With r2SCAN+U, we obtain for BaFe(PO4)2 in C2/m a mean Bader effective charge Q_B of Ba of 1.72 e, a mean Bader effective charge Q_B of Fe of 2.09 e, a mean Bader effective charge Q_B of P of 3.88 e and a mean Bader effective charge Q_B of O of -1.45 e.
Calculations on CsKSiTe2Se in C2/m with r2SCAN+rVV10 yield a mean Bader effective charge Q_B of Cs of 0.79 e, a mean Bader effective charge Q_B of K of 0.82 e, a mean Bader effective charge Q_B of Si of 1.38 e, a mean Bader effective charge Q_B of Te of -0.85 e and a mean Bader effective charge Q_B of Se of -1.29 e.
Calculations on InVO2(SeO3)2 in Pm with r2SCAN meta-GGA yield a mean Bader effective charge Q_B of In of 2.07 e, a mean Bader effective charge Q_B of V of 2.31 e, a mean Bader effective charge Q_B of Se of 2.16 e and a mean Bader effective charge Q_B of O of -1.09 e.
With r2SCAN+U+rVV10, we obtain for K2CuVCl6 in C2 a mean Bader effective charge Q_B of K of 0.88 e, a mean Bader effective charge Q_B of Cu of 0.75 e, a mean Bader effective charge Q_B of V of 1.73 e and a mean Bader effective charge Q_B of Cl of -0.71 e.
With r2SCAN+rVV10, we obtain for CuGa2Te4 in P-42m a mean Bader effective charge Q_B of Cu of 0.22 e, a mean Bader effective charge Q_B of Ga of 0.67 e and a mean Bader effective charge Q_B of Te of -0.39 e.
With r2SCAN meta-GGA, we obtain for Y3NbPd12 in P4/mmm a mean Bader effective charge Q_B of Y of 1.73 e, a mean Bader effective charge Q_B of Nb of 1.52 e and a mean Bader effective charge Q_B of Pd of -0.56 e.
With r2SCAN+rVV10, we obtain for C10H12N8S2Zn in C2/c a mean Bader effective charge Q_B of Zn of 1.33 e, a mean Bader effective charge Q_B of C of 0.60 e, a mean Bader effective charge Q_B of N of -1.11 e, a mean Bader effective charge Q_B of H of 0.09 e and a mean Bader effective charge Q_B of S of 0.22 e.
With r2SCAN meta-GGA, we obtain for HfPd6Ga in P4/mmm a mean Bader effective charge Q_B of Hf of 1.87 e, a mean Bader effective charge Q_B of Pd of -0.42 e and a mean Bader effective charge Q_B of Ga of 0.65 e.
With r2SCAN+rVV10, we obtain for ordered CdBr1.5Cl0.5 in Pm a mean Bader effective charge Q_B of Cd of 1.11 e, a mean Bader effective charge Q_B of Br of -0.53 e and a mean Bader effective charge Q_B of Cl of -0.62 e.
Calculations on SrPd2InSn in P21/m with r2SCAN meta-GGA yield a mean Bader effective charge Q_B of Sr of 1.43 e, a mean Bader effective charge Q_B of Pd of -0.92 e, a mean Bader effective charge Q_B of In of 0.21 e and a mean Bader effective charge Q_B of Sn of 0.19 e.
Calculations on Ti5Fe3 in P4/mmm with r2SCAN meta-GGA yield a mean Bader effective charge Q_B of Ti of 0.89 e and a mean Bader effective charge Q_B of Fe of -1.45 e.
With r2SCAN meta-GGA, we obtain for La5Sn in Cmmm a mean Bader effective charge Q_B of La of 0.35 e and a mean Bader effective charge Q_B of Sn of -1.77 e.
Calculations on ThTa2O7 in C2/m with r2SCAN meta-GGA yield a mean Bader effective charge Q_B of Th of 2.85 e, a mean Bader effective charge Q_B of Ta of 3.04 e and a mean Bader effective charge Q_B of O of -1.28 e.
With r2SCAN meta-GGA, we obtain for V2WB6 in P6/mmm a mean Bader effective charge Q_B of V of 1.30 e, a mean Bader effective charge Q_B of W of 1.16 e and a mean Bader effective charge Q_B of B of -0.63 e.
Calculations on La2MgAl2 in Cmmm with r2SCAN meta-GGA yield a mean Bader effective charge Q_B of La of 1.06 e, a mean Bader effective charge Q_B of Mg of -0.04 e and a mean Bader effective charge Q_B of Al of -1.04 e.
With r2SCAN meta-GGA, we obtain for YSc2Ag6 in C2/m a mean Bader effective charge Q_B of Y of 1.66 e, a mean Bader effective charge Q_B of Sc of 1.57 e and a mean Bader effective charge Q_B of Ag of -0.80 e.